Simulation summary

r2SCAN gives Ti2VZn (P4/mmm) a net magnetization of 0.60 μ_B/atom.
r2SCAN predicts that ZrIr4Ga3 (P4/mmm) has a C_abs/V of a small sphere in water (400–700 nm) of 11 μm²/μm³ and a C_abs/V of a small sphere in water (700–1350 nm) of 5.5 μm²/μm³.
r2SCAN predicts that As6O24SrZr4 (R-3) has a number of electrons in occupied 2p states per O atom of 5.0 and a centroid of the occupied O 2p PDOS (E_VBM = 0) of -1.95 eV.
r2SCAN gives CsIO8Se2 (C2/m) an electron effective mass along [010] of 0.30 m0, a m_e* (20° from a*) of 3.7 m0 and an electron effective mass along a direction 20° from [001] of 25 m0.